DFT results

According to PBEsol+DMFT, cobaltite (CoAsS) has a largest lasting moment of a d shell in the paramagnet of 0.000 μB and a largest instantaneous moment of a d shell of 1.326 μB.
According to PBEsol+DMFT, tetragonal Ba3Ru2O7 (#139) has a largest lasting moment of a d shell in the paramagnet of 1.239 μB and a largest instantaneous moment of a d shell of 1.854 μB.
According to PBEsol+DMFT, rhombohedral InCoF6 (#148) has a largest lasting moment of a d shell in the paramagnet of 3.815 μB and a largest instantaneous moment of a d shell of 3.837 μB.
According to PBEsol+DMFT, the tetragonal TbTi2Ga4 (101) surface (#139) (4.2 Å thick) has a largest lasting moment of a d shell in the paramagnet of 0.691 μB, a largest instantaneous moment of a d shell of 1.726 μB and a mass enhancement of the quasiparticles of 1.618.
According to PBEsol+DMFT, the tetragonal PrMn2Ge2 (100) surface (#139) (3.9 Å thick) has a largest lasting moment of a d shell in the paramagnet of 3.142 μB and a largest instantaneous moment of a d shell of 3.377 μB.
At the PBEsol+DMFT level, the orthorhombic ZrCoSi (010) surface (#62) (3.8 Å thick) shows a largest lasting moment of a d shell in the paramagnet of 0.146 μB, a largest instantaneous moment of a d shell of 1.416 μB and a mass enhancement of the quasiparticles of 1.161.
According to PBEsol+DMFT, Sr3Nb2O7 (I4/mmm) has a largest lasting moment of a d shell in the paramagnet of 0.179 μB and a largest instantaneous moment of a d shell of 1.492 μB.
At the PBEsol+DMFT level, orthorhombic Ti3SnO (#63) shows a largest lasting moment of a d shell in the paramagnet of 0.198 μB, a largest instantaneous moment of a d shell of 1.645 μB and a mass enhancement of the quasiparticles of 1.285.
According to PBEsol+DMFT, tetragonal NbZn (#129) has a largest lasting moment of a d shell in the paramagnet of 0.151 μB, a largest instantaneous moment of a d shell of 1.774 μB and a mass enhancement of the quasiparticles of 1.117.
According to PBEsol+DMFT, the (001) surface of MnTiF6 (Fm-3m) (7.9 Å film) has a largest lasting moment of a d shell in the paramagnet of 4.910 μB and a largest instantaneous moment of a d shell of 4.919 μB.
At the PBEsol+DMFT level, a neutral zinc-on-gold antisite in tetragonal Ni2AuZn (#123) (supercell size: 32 atoms) shows a largest lasting moment of a d shell in the paramagnet of 0.241 μB and a largest instantaneous moment of a d shell of 0.975 μB.
According to PBEsol+DMFT, Pd6AgAl2 (Fmmm) has a largest lasting moment of a d shell in the paramagnet of 0.017 μB, a largest instantaneous moment of a d shell of 0.652 μB and a mass enhancement of the quasiparticles of 1.024.